DFT results

| crystal | space group | system | functional | remark | ΔH_f [eV per atom] |
|---|---|---|---|---|---|
| Ni8GeSi7 | Cm | - | RPBE | doubtful: it includes the strain energy of another functional's geometry | -0.43 |
| trigonal ordered HgSe₀.₅Te₀.₅ | No. 156 | - | revTPSS | - | -0.11 |
| trigonal MgFeTe₂ | No. 156 | - | PBEsol | - | -0.14 |
| Ba3ZrHf2O9 | P4/mmm | - | PBE | doubtful: it includes the strain energy of another functional's geometry | -3.38 |
| rhombohedral VAl₅ | No. 167 | - | r²SCAN | doubtful: it includes the strain energy of another functional's geometry | -0.19 |
| Al4AsPTe3 | P-6m2 | - | PBE+D3(BJ) | doubtful: it includes the strain energy of another functional's geometry | 0.17 |
| In2TaNbP4Br4 | - | sheet | PET-OMat-S (machine-learned potential) | - | -0.40 |
| trigonal ordered AlP₀.₅Sb₀.₅ | No. 156 | - | WC | - | -0.28 |
| monoclinic ordered PtSe₀.₅Te₁.₅ | No. 6 | - | PBEsol | doubtful: it relaxed to a cell whose proportions differ from the given one's by over 8% | -0.40 |
| hexagonal TaPbS₂ | No. 194 | - | PET-OMat-S (machine-learned potential) | - | -0.87 |
| orthorhombic TiNbSiGe | No. 25 | - | MS2 | - | -0.41 |
| tetragonal Co₆Cd₂CN | No. 123 | - | SevenNet-0 (machine-learned potential) | - | 0.00 |
| orthorhombic AgAsS | No. 62 | - | PBE | - | -0.08 |
| rhombohedral AuSbS₂ | No. 160 | - | revTPSS | doubtful: it includes the strain energy of another functional's geometry | 0.14 |
| trigonal Ge₃Zr₂HfO₉ | No. 164 | - | MACE-MPA-0 (machine-learned potential) | - | -2.32 |
| tetragonal CoZrP₂ | No. 129 | - | SevenNet-0 (machine-learned potential) | - | -0.99 |